First-principles data

compound	space group	functional	heat of formation [eV atom⁻¹]
BiSb3SeTe5	Cm	r²SCAN+D4	-0.19
MgCd4S2Te3	R3m	DFT-LDA	-0.55
ZrNb2Si2C5	R3m	r2SCAN meta-GGA	-0.04
Sn2Ge7Si3	P3m1	r²SCAN+SOC	0.09